crystal & system & functional & remark & transition-state energy relative to the adsorbed reactant [eV] \\
\hline
dissociation of adsorbed Ru(PF$_{3}$) into adsorbed Ru and adsorbed PF$_{3}$ on the Al-terminated RuAl(100) surface & - & rev-vdW-DF2 & this method missed its lab check & 1.55 \\
decomposition of adsorbed Al(CH$_{3}$)$_{3}$ to adsorbed Al(CH$_{3}$)$_{2}$ and adsorbed CH$_{3}$ on Mo(110) with 5.3 preadsorbed Br atoms per nm² & A = 1.12 nm² & r2SCAN+rVV10//rev-vdW-DF2 & the same calculation in rev-vdW-DF2 missed its lab check on clean surfaces' barriers; the layer rearranges into a higher form than its reference, and a lower one may exist; an adsorbed state may be short-lived & 0.21 \\